Simulation summary

Formula  System  Theory  Remark  Infrared intensity (per cell, field normal to the surface) [km/mol]
Si(100)-(2×1) with the dangling bond of each dimer atom saturated by H  band of the skeletal bend at CH bonded to two C and Hf (mixed with the skeletal bend at Hf bonded to five C, two N and Si; bend of CH bonded to two C and Hf; 2 modes per cell) at the reacting site after the step Si-H* + HfCp(NMe2)3 → Si-Hf(C5H5)(NMe2)2* + HNMe2, in-plane cell area of 1.2 nm²  r²SCAN+rVV10  not checked against measurements; the product may have lower forms  0.1